First-principles data

formula; case; functional; remark; lasting change in total energy on going from the undisturbed target and free incident particle to the relaxed target plus any departed particles at rest [eV]
bare Si(100) p(2x2) slab with tilted dimers; one impact of a neutral 75 eV Ar atom, normally incident on a substrate at 0 K, aimed 0.1 Å off the outermost silicon atom, along a line 0.10 Å from top-layer silicon and 1.82 Å from silicon 1.4 Å beneath the top; RPBE on r2SCAN geometries; "not checked against measurements; one trajectory, not a mean"; 8.00
adsorbate-free W(100); one impact of a neutral 25 eV He atom, incident along the normal, on a line that passes 1.46 Å from W at the top and 1.59 Å from W at the top, slab at 0 K; r²SCAN; "not checked against measurements; one trajectory, not a mean; too near zero to tell its sign"; 0.00
bare monoclinic HfO2(-111); one impact of a neutral 50 eV Ar atom, incident along the normal, aimed at a point 0.1 Å from the highest atom, which is O, on a line that passes 0.10 Å from O at the top and 1.82 Å from Hf 0.9 Å below the top, slab at 0 K; r²SCAN; "not checked against measurements; one trajectory, not a mean"; 1.41